DFT results

Task: estimate the GGA-PBEsol result for Tl5BiTe4 (space group C2/m).
Answer: bulk modulus 26 GPa

Task: estimate the GGA-PBEsol result for Ga4C3 (space group C2/m) (remark: doubtful: it relaxed to a cell whose proportions differ from the given one's by over 8%).
Answer: onset of strong absorption (10 per μm) 2.347 eV, reflectance at 589 nm 35.84 %, refractive index at 589 nm 3.970 and extinction coefficient at 193 nm 2.756